Simulation summary

Calculations on barium hafnium zirconium nitride (Ba<sub>2</sub>HfZrN<sub>4</sub>) (space group I-4) with WC (remark: doubtful: it includes the strain energy of another functional's geometry) yield a formation energy referenced to the I-42d phases of BaZrN<sub>2</sub> and BaHfN<sub>2</sub> of 0.836 meV atom⁻¹.